First-principles data

r2SCAN+rVV10 gives trigonal Li4Sc5Po6Te4 (space group P-3m1) a formation energy of -1.16 eV atom⁻¹.
VASP (HSE06 single points, Freysoldt) gives fourfold F beside Ge and Sr in ZrO2 at Δμ(O) = −3 eV (remark: Fermi level 2 eV below the conduction edge) an energy cost of forming the defect of 1.97 eV.